We ran HSE06 on substitutional Cd on the Hg site in HgMg3Se4 [Pmn2_1] (1-in-4 replacement) and found that its calculated max. energy gap near E_F is 2.633 eV and its calculated HOMO-LUMO gap is 2.633 eV.